Task: estimate the r2SCAN on HSE06 geometries result for interstitial C in monoclinic ZrO2 (P21/c) (charge +3, spin 1/2, about C1 symmetry, nucleus: Zr with 7 O at 2.03 to 2.25 Å and 1 C at 2.65 Å, 2.65 Å from the atom with the most spin) (remark: this charge is never the stable one; the sign means little, as η is near 1).
Answer: CQ(⁹¹Zr) -35.0 MHz